Task: estimate the PBEsol+DMFT result for a (110) slab of CoMoTa₂ [P4/mmm] (4.5 Å thin film).
Answer: largest lasting moment of a d shell in the paramagnet 0.190 μB, largest instantaneous moment of a d shell 1.737 μB and mass enhancement of the quasiparticles 1.159

Task: estimate the PBEsol+DMFT result for the (100) surface of CaFeNiSi2 [I-4m2] (7.7 Å film).
Answer: largest lasting moment of a d shell in the paramagnet 1.617 μB, largest instantaneous moment of a d shell 2.151 μB and mass enhancement of the quasiparticles 3.305

Q: What does PBEsol+DMFT give for Cu₂IrO₅ [C2/c]?
A: The largest lasting moment of a d shell in the paramagnet is 0.346 μB and the largest instantaneous moment of a d shell is 0.923 μB.

Task: estimate the PBEsol+DMFT result for Co₃Ni₂Pt₄ [C2/m].
Answer: largest lasting moment of a d shell in the paramagnet 1.520 μB, largest instantaneous moment of a d shell 1.878 μB and mass enhancement of the quasiparticles 3.072

Q: What does PBEsol+DMFT give for Nb on the Si site (Nb_Si) in β-O₇Si₂Y₂ (substitution level 1/6)?
A: The largest lasting moment of a d shell in the paramagnet is 0.866 μB and the largest instantaneous moment of a d shell is 1.501 μB.

Task: estimate the PBEsol+DMFT result for the (010) surface of Y2CrMoCSi2 [Cm] (3.7 Å film).
Answer: largest lasting moment of a d shell in the paramagnet 0.582 μB, largest instantaneous moment of a d shell 2.025 μB and mass enhancement of the quasiparticles 1.205

Task: estimate the PBEsol+DMFT result for a neutral missing Mn atom (V_Mn) in Co₃MnSe₄ [P-43m] (32-atom supercell).
Answer: largest lasting moment of a d shell in the paramagnet 3.636 μB and largest instantaneous moment of a d shell 3.819 μB

Task: estimate the PBEsol+DMFT result for a neutral missing Mn atom (V_Mn) in Co₄Ga₃Mn [R-3m] (32-atom supercell).
Answer: largest lasting moment of a d shell in the paramagnet 3.381 μB and largest instantaneous moment of a d shell 3.574 μB

Task: estimate the PBEsol+DMFT result for a (010) slab of MgNi₂Zr [Amm2] (5.0 Å thin film).
Answer: largest lasting moment of a d shell in the paramagnet 0.107 μB, largest instantaneous moment of a d shell 1.015 μB and mass enhancement of the quasiparticles 1.220

Q: What does PBEsol+DMFT give for Co₂Cu₂MgY [Imm2]?
A: The largest lasting moment of a d shell in the paramagnet is 0.578 μB, the largest instantaneous moment of a d shell is 1.500 μB and the mass enhancement of the quasiparticles is 1.984.

Q: What does PBEsol+DMFT give for a (110) slab of Hf₂RuTa [P4/mmm] (4.5 Å thin film)?
A: The largest lasting moment of a d shell in the paramagnet is 0.064 μB, the largest instantaneous moment of a d shell is 1.496 μB and the mass enhancement of the quasiparticles is 1.018.

Q: What does PBEsol+DMFT give for a neutral Fe vacancy in LiMgFeO3 [C2] (36-atom cell)?
A: The largest lasting moment of a d shell in the paramagnet is 4.648 μB and the largest instantaneous moment of a d shell is 4.680 μB.

Q: What does PBEsol+DMFT give for a (010) slab of Hf₂NiP [P2₁/m] (5.3 Å thin film)?
A: The largest lasting moment of a d shell in the paramagnet is 0.089 μB, the largest instantaneous moment of a d shell is 1.064 μB and the mass enhancement of the quasiparticles is 1.070.

Q: What does PBEsol+DMFT give for AgAl₃In₂Ti₂ [Pmmm]?
A: The largest lasting moment of a d shell in the paramagnet is 0.148 μB, the largest instantaneous moment of a d shell is 1.677 μB and the mass enhancement of the quasiparticles is 1.167.

Task: estimate the PBEsol+DMFT result for a sheet of LiCrBr4 [P2/m] (3 layers).
Answer: largest lasting moment of a d shell in the paramagnet 3.164 μB and largest instantaneous moment of a d shell 3.336 μB

Q: What does PBEsol+DMFT give for Ag2CuInS4 [I-4]?
A: The largest lasting moment of a d shell in the paramagnet is 0.033 μB and the largest instantaneous moment of a d shell is 0.472 μB.